First-principles data

Q: What does vdW-DF-cx give for Hf4Al2SiGe3 [Cm] (remark: doubtful: it includes the strain energy of another functional's geometry)?
A: The energy of mixing from Hf2AlSi2 and Hf2AlGe2 in the Immm structure is 3.411 meV/atom.